Simulation summary

We ran GGA-PBE on Sr2TeCl2 in #72 (remark: doubtful) and found that its hole effective mass mh* harmonically averaged over directions is 4.427 m0.
When MoCrO6 in Amm2 (-0.75% biaxial strain in the (001) plane) is calculated with GGA-PBEsol, the hole effective mass mh* harmonically averaged over directions is 1.488 m0, the strain energy is 0.982 meV/atom and the average in-plane stress (tensile positive) is -1.377 GPa.